Computed values

hexagonal Sc$_{3}$Hf$_{3}$MnSb$_{2}$ (P$\bar{6}$2m)
functional: r2SCAN
antimony electric field gradient (V$_{zz}$): 0.80 ×10²¹ V/m²
asymmetry parameter η of the Sb EFG tensor: 0.00
unsigned quadrupole coupling constant (QCC) of Sb: 10.5 MHz
highest nuclear quadrupole resonance frequency of antimony: 3.14 MHz

monoclinic Zr$_{2}$V$_{4}$Si$_{3}$C$_{3}$ (C2/c)
functional: r2SCAN
average atomic basin volume of zirconium from Bader analysis: 13.1 Å³
average atomic basin volume of vanadium from Bader analysis: 9.0 Å³
average atomic basin volume of silicon from Bader analysis: 17.6 Å³
average atomic basin volume of carbon from Bader analysis: 11.1 Å³